Calculated properties

A15 V3Ge (Pm-3n) / r2SCAN / formation energy: -0.38 eV/atom; vs measured: formation enthalpy -141.2 kJ/mol (cubic, 298 K)
Cs2TeO3 (P-3), no spin / r2SCAN / formation energy: -1.62 eV/atom
NiNb29N50 (Amm2) / r2SCAN / formation energy: -0.98 eV/atom
NiCu2Al3 (P-3m1) / revTPSS / formation energy: -0.35 eV/atom
ZnTeO4 (P21/c) / r2SCAN / formation energy: -1.28 eV/atom
Na2SiB3 (R-3m) / r2SCAN+rVV10 / formation energy: -0.09 eV/atom
EuHg4P12Te (P-6) / r2SCAN+rVV10 / formation energy: -0.12 eV/atom
NaAlSnP2 (R3m) / r2SCAN+rVV10 / formation energy: -0.51 eV/atom